Computed values

## MoNbS4, ultrathin sheet
MS2 results
work function Φ: 6.16 eV

## NbS2Se2V, ultrathin sheet
DFT-PBEsol results
work function Φ: 5.17 eV

## LaLuTe6, ultrathin sheet
DFT-PBE results
work function Φ: 5.21 eV

## CoFeTe2, ultrathin sheet, +0.75% in-plane biaxial strain
DFT-PBEsol results
remark: doubtful
work function Φ: 3.99 eV

## NbPdS6Ta, ultrathin sheet, +4% in-plane biaxial strain
PW91 results
work function Φ: 5.71 eV

## MoS4V, ultrathin sheet, lattice fixed to that of HfVS4
DFT-PBEsol results
work function Φ: 5.62 eV

## HfTe5, ultrathin sheet
DFT-HSE06 results
remark: doubtful: the step to a band edge, which was taken from another method's bands, may not hold here
work function Φ: 4.34 eV

## S5SeTaW2, ultrathin sheet
DFT-PBE results
remark: doubtful
work function Φ: 5.71 eV

## Te5Zr, ultrathin sheet, +0.8% in-plane biaxial strain
WC results
work function Φ: 4.46 eV

## As2Br2TiZr, ultrathin sheet
revPBE results
work function Φ: 4.91 eV

## MoTe2, ultrathin sheet, uniaxial strain of -0.75% in the sheet plane, transverse to the shortest primitive vector
DFT-PBE results
work function Φ: 4.52 eV

## ZrSnTe4, sheet, +2.4% uniaxial strain along a shortest lattice vector, other dimensions held
DFT (LDA) results
work function Φ: 5.46 eV